| compound | functional | result |
|---|---|---|
| orthorhombic MgB4(100) deposited on hexagonal CdSe(10-10) | r2SCAN+rVV10 | work of separation 0.964 J/m²; shortest distance across 2.52 Å |
| cubic La2Zr2O7(110) deposited on tetragonal CuGaS2(110) | r2SCAN+rVV10 | work of separation 0.780 J/m²; shortest distance across 1.86 Å; interface dipole -1.53 eV |